DFT results

When Rh in an interstitial position (Rh_{i}) in wurtzite gallium(III) nitride (P63mc) (in its lowest form at each charge) is calculated with HSE06 (remark: not checked against measurements), the ΔE^f (q = 0, hydrostatic, ΔV/V_0 = -1.5%) is 379 meV, the ΔE^f (q = 0, hydrostatic, ΔV/V_0 = +1.5%) is -367 meV, the change in defect formation energy at -2% biaxial strain in the (001) plane for charge state 0 is 779 meV, the change in defect formation energy at +2% biaxial strain in the (001) plane for charge state 0 is -776 meV, the ΔE_form (-1% strain, uniaxial stress ∥ [100], q = 0, most stable orientation) is 111 meV and the ΔE_form (+1% strain, uniaxial stress ∥ [100], q = 0, most stable orientation) is -157 meV.
We ran HSE06 on a H–C defect pair (H_{i}–C_{O}) in monoclinic hafnium dioxide (P21/c) (in its lowest form at each charge) (remark: not checked against measurements) and found that its change in defect formation energy at -1.5% volumetric strain under hydrostatic deformation, charge state +3, Fermi level at the VBM is 87 meV, its change in defect formation energy at +1.5% volumetric strain under hydrostatic deformation, charge state +3, Fermi level at the VBM is -152 meV, its strain-induced shift in formation energy under -2% in-plane biaxial strain on (001), q = +3, E_F = E_VBM is -68 meV, its strain-induced shift in formation energy under +2% in-plane biaxial strain on (001), q = +3, E_F = E_VBM is -193 meV, its change in defect formation energy at -1% strain under uniaxial stress along [100], charge state +3, Fermi level at the VBM is -66 meV and its change in defect formation energy at +1% strain under uniaxial stress along [100], charge state +3, Fermi level at the VBM is 51 meV.
When an As–As defect pair (As_{Si}–As_{Si}) in diamond cubic elemental silicon (in its lowest form at each charge) is calculated with HSE06 (remark: the pair may not be bound), the change in defect formation energy at -1.5% volumetric strain under hydrostatic deformation, charge state +1, Fermi level at the VBM is 58 meV, the change in defect formation energy at +1.5% volumetric strain under hydrostatic deformation, charge state +1, Fermi level at the VBM is -58 meV, the formation energy relative to the unstrained crystal at -2% biaxial strain in the (001) plane, most stable orientation, defect charge +1, Fermi energy at the valence band edge is 164 meV, the formation energy relative to the unstrained crystal at +2% biaxial strain in the (001) plane, most stable orientation, defect charge +1, Fermi energy at the valence band edge is 45 meV, the formation energy at -1% strain under [110] uniaxial stress relative to the unstrained crystal, charge state +1, energetically most favourable orientation, Fermi level at the valence band maximum is 64 meV and the formation energy at +1% strain under [110] uniaxial stress relative to the unstrained crystal, charge state +1, energetically most favourable orientation, Fermi level at the valence band maximum is -21 meV.
We ran HSE06 on interstitial H in C (Fd-3m) (in its lowest form at each charge) and found that its ΔE^f (q = 0, hydrostatic, ΔV/V_0 = -1.5%) is 217 meV, its ΔE^f (q = 0, hydrostatic, ΔV/V_0 = +1.5%) is -213 meV, its formation energy relative to the unstrained crystal at -2% biaxial strain in the (001) plane, most stable orientation, defect charge 0 is 504 meV, its formation energy relative to the unstrained crystal at +2% biaxial strain in the (001) plane, most stable orientation, defect charge 0 is -504 meV, its ΔE_form (-1% strain, uniaxial stress ∥ [110], q = 0, most stable orientation) is 17 meV and its ΔE_form (+1% strain, uniaxial stress ∥ [110], q = 0, most stable orientation) is -234 meV.
We ran HSE06 on a vacancy–N defect pair (v_{In}–N_{O}) in indium gallium zinc oxide (InGaZnO4) (P2/m) (with its cations ordered, in its lowest form at each charge) (remark: the supercell may bias an open shell's anisotropy; not checked against measurements) and found that its change in defect formation energy at -1.5% volumetric strain under hydrostatic deformation, charge state +1, Fermi level at the VBM is 105 meV, its strain-induced shift in formation energy under +2% in-plane biaxial strain on (001), q = +1, E_F = E_VBM is 122 meV and its change in defect formation energy at +1% strain under uniaxial stress along [100], charge state +1, Fermi level at the VBM is -36 meV.
We ran HSE06 on the Si self-interstitial (Si_{i}) in 3C-carborundum (F-43m) (in its lowest form at each charge) (remark: not checked against measurements) and found that its change in defect formation energy at -1.5% volumetric strain under hydrostatic deformation, charge state +4, Fermi level at the VBM is 212 meV, its change in defect formation energy at +1.5% volumetric strain under hydrostatic deformation, charge state +4, Fermi level at the VBM is -205 meV, its formation energy relative to the unstrained crystal at -2% biaxial strain in the (001) plane, most stable orientation, defect charge +4, Fermi energy at the valence band edge is 725 meV, its formation energy relative to the unstrained crystal at +2% biaxial strain in the (001) plane, most stable orientation, defect charge +4, Fermi energy at the valence band edge is 249 meV, its formation energy at -1% strain under [110] uniaxial stress relative to the unstrained crystal, charge state +4, energetically most favourable orientation, Fermi level at the valence band maximum is 375 meV and its formation energy at +1% strain under [110] uniaxial stress relative to the unstrained crystal, charge state +4, energetically most favourable orientation, Fermi level at the valence band maximum is 64 meV.
When a Co-for-Mg substitution (Co_{Mg}) in magnesia (MgO) (Fm-3m) (in its lowest form at each charge) is calculated with HSE06 (remark: the supercell may bias an open shell's anisotropy; not checked against measurements), the change in defect formation energy at -1.5% volumetric strain under hydrostatic deformation, charge state -1, Fermi level at the VBM is 54 meV, the change in defect formation energy at +1.5% volumetric strain under hydrostatic deformation, charge state -1, Fermi level at the VBM is -54 meV, the strain-induced shift in formation energy under -2% in-plane biaxial strain on (001), q = -1, E_F = E_VBM is 44 meV, the strain-induced shift in formation energy under +2% in-plane biaxial strain on (001), q = -1, E_F = E_VBM is -130 meV, the change in defect formation energy at -1% strain under uniaxial stress along [110], charge state -1, Fermi level at the VBM is -11 meV and the change in defect formation energy at +1% strain under uniaxial stress along [110], charge state -1, Fermi level at the VBM is -71 meV.
We ran PBEsol on a Mg-for-Ta substitution (Mg_{Ta}) in rocksalt tantalum monocarbide (Fm-3m) (remark: not checked against measurements) and found that its hydrostatic strain-induced shift in formation energy at ΔV/V = -1.5% is -11 meV, its hydrostatic strain-induced shift in formation energy at ΔV/V = +1.5% is 3 meV, its formation energy relative to the unstrained crystal at -2% biaxial strain in the (001) plane is -71 meV, its formation energy relative to the unstrained crystal at +2% biaxial strain in the (001) plane is -24 meV, its formation energy relative to the unstrained crystal at -1% strain under [100] uniaxial stress is -9 meV and its formation energy relative to the unstrained crystal at +1% strain under [100] uniaxial stress is -4 meV.